DFT results

According to r2SCAN+rVV10, a freestanding (110)-oriented tetragonal Hf0.5Zr0.5O2 (P42/nmc) thin film with a thickness of 5 cation layers (indexed with a = 3.6 Å, b = 3.6 Å, c = 5.2 Å, alternating Hf/Zr layers, no adsorbates) (remark: not checked against measurements; the film left that phase as it relaxed, and what it became depends on the search) has a mean bond length in cation layer 1 (counted from the face with the higher vacuum level) of 2.053 Å, a mean bond length in cation layer 2 (counted from the face with the higher vacuum level) of 2.114 Å, a mean bond length in cation layer 3 (counted from the face with the higher vacuum level) of 2.120 Å, a mean bond length in cation layer 4 (counted from the face with the higher vacuum level) of 2.114 Å and a mean bond length in cation layer 5 (counted from the face with the higher vacuum level) of 2.057 Å. At the r2SCAN+rVV10 level, a free-standing (111) film of 3 cation layers cut from non-polar orthorhombic (Pbcn) HfO2 (indexed on a 4.9 × 5.7 × 5.2 Å cell, bare) (remark: not checked against measurements; it may have no barrier to the lower form; only metastable) shows a mean bond length in cation layer 1 (counted from the surface, mean of both faces) of 2.044 Å and a mean bond length in cation layer 2 (counted from the surface, mean of both faces) of 2.078 Å. According to r2SCAN+rVV10, an isolated slab with 6 metal-atom layers built from bulk ferroelectric Pca21 ZrO2 in the (011) orientation (polar c axis, F⁻ adsorption on the positive face and F-for-O substitution on the negative face, 1 of each per 38 Å² surface cell) (remark: not checked against measurements) has a mean bond length in cation layer 1 (counted from the polarization's positive face) of 2.084 Å, a mean bond length in cation layer 2 (counted from the polarization's positive face) of 2.142 Å, a mean bond length in cation layer 3 (counted from the polarization's positive face) of 2.151 Å, a mean bond length in cation layer 4 (counted from the polarization's positive face) of 2.146 Å, a mean bond length in cation layer 5 (counted from the polarization's positive face) of 2.151 Å and a mean bond length in cation layer 6 (counted from the polarization's positive face) of 2.087 Å.